DFT results

According to DFT-r2SCAN, Pt6CoFe (P4/mmm, No. 123) has a partial DOS of Fe 3d states at EF per eV and Fe atom of 0.50, a partial DOS of Co 3d states at EF per eV and Co atom of 0.54 and a partial DOS of Pt 5d states at EF per eV and Pt atom of 0.83.
According to r2SCAN+U+rVV10, AuCu2F8 (P-1, No. 2) has a partial DOS of Cu 3d states at EF per eV and Cu atom of 1.89, a partial DOS of Au 5d states at EF per eV and Au atom of 0.36 and a partial DOS of F 2p states at EF per eV and F atom of 0.36.
At the r2SCAN+U level, AlMn3O6 (P-1, No. 2) shows a partial DOS of Mn 3d states at EF per eV and Mn atom of 0.17, a partial DOS of Al 3p states at EF per eV and Al atom of 0.013 and a partial DOS of O 2p states at EF per eV and O atom of 0.087.
At the DFT-r2SCAN level, Sr8Li (I4/mmm, No. 139) shows a partial DOS of Sr 4d states at EF per eV and Sr atom of 0.69.
According to DFT-r2SCAN, Sr6AuZn (I4/mmm) has a partial DOS of Sr 4d states at EF per eV and Sr atom of 0.54, a partial DOS of Au 5d states at EF per eV and Au atom of 0.054 and a partial DOS of Zn 3d states at EF per eV and Zn atom of 0.005.
According to DFT-r2SCAN, PdFe2O (Cm, No. 8) has a partial DOS of Fe 3d states at EF per eV and Fe atom of 0.47, a partial DOS of Pd 4d states at EF per eV and Pd atom of 0.22 and a partial DOS of O 2p states at EF per eV and O atom of 0.089.
At the r2SCAN+rVV10 level, Ba2S (P4/nmm) shows a partial DOS of Ba 5d states at EF per eV and Ba atom of 0.69 and a partial DOS of S 3p states at EF per eV and S atom of 0.024.
According to DFT-r2SCAN, Pt3Ni (P-6m2, No. 187) has a partial DOS of Ni 3d states at EF per eV and Ni atom of 0.50 and a partial DOS of Pt 5d states at EF per eV and Pt atom of 0.89.